First-principles data

optB88-vdW on rev-vdW-DF2 geometries gives an ordered monolayer of the phosphonic acid C12H24F3O3P (R-PO(OH)2 → RPO3H* + ½ H2, R = 12,12,12-trifluorododecyl) on clean Ag(111) single-crystal surface (remark: not checked against measurements; a small difference, which magnifies errors) a differential reaction energy per molecule from 3.47 to 3.97 molecules/nm² (negative = favorable) of -3.3 eV and a differential reaction energy per molecule from 3.97 to 4.63 molecules/nm² (negative = favorable) of -2.3 eV.
rev-vdW-DF2 predicts that an ordered monolayer of the phosphonic acid C12H27O3P (R-PO(OH)2 → RPO3H* + H*, R = dodecyl, H* on a surface anion) on bare GaN(10-10) (remark: not checked against measurements; a small difference, which magnifies errors; at one density or more, protons moved, so the layer isn't quite the equation's product) has a differential reaction energy per molecule from 2.43 to 3.04 molecules/nm² (negative = favorable) of -6.3 eV and a differential reaction energy per molecule from 3.04 to 4.06 molecules/nm² (negative = favorable) of -2.7 eV.
rev-vdW-DF2 predicts that an ordered monolayer of the phosphonic acid C8H19O3P (R-PO(OH)2 → RPO3H* + ½ H2, R = octyl) on bare Pd(111) (remark: not checked against measurements; r2SCAN+rVV10's magnetism here may be an artefact; a small difference, which magnifies errors) has a differential reaction energy per molecule from 4.36 to 5.09 molecules/nm² (negative = favorable) of -0.6 eV.
BEEF-vdW on rev-vdW-DF2 geometries predicts that an ordered monolayer of the alcohol C18H38O (R-OH → RO* + H*, R = octadecyl, H* on a surface anion) on bare wurtzite ZnO(10$\bar{1}$0) (remark: not checked against measurements; a small difference, which magnifies errors; at one density or more, protons moved, so the layer isn't quite the equation's product) has a differential reaction energy per molecule from 2.98 to 3.98 molecules/nm² (negative = favorable) of -2.4 eV and a differential reaction energy per molecule from 3.98 to 4.47 molecules/nm² (negative = favorable) of -1.8 eV.